Computed values

La2CuO2 (I4/mmm) | PBEsol | formation energy per atom -2.23 eV/atom
Zr6Ti4CuAg (I4/mmm) | LDA (remark: doubtful: it includes the strain energy of another functional's geometry) | formation energy per atom 0.02 eV/atom
orthorhombic ZnBa₂O₃ (Immm) | SevenNet-l3i5 (machine-learned potential) | formation energy per atom -2.12 eV/atom
monoclinic Mo₂WSTe₃Se₂ (Cm) | BEEF-vdW | formation energy per atom -0.41 eV/atom